formula; space group; functional; result
monoclinic Ag₃Br₃Cl₂; #8; r²SCAN+rVV10; "4d-projected local density of states at the Fermi level per eV per silver atom 0.15; 4p-projected local density of states at the Fermi level per eV per bromine atom 0.23; 3p-projected local density of states at the Fermi level per eV per chlorine atom 0.12"
monoclinic Sr₂Pd₂Ge; #15; DFT-r2SCAN; "4d-projected local density of states at the Fermi level per eV per strontium atom 0.46; 4d-projected local density of states at the Fermi level per eV per palladium atom 0.29; 4s-projected local density of states at the Fermi level per eV per germanium atom 0.035; 4p-projected local density of states at the Fermi level per eV per germanium atom 0.92"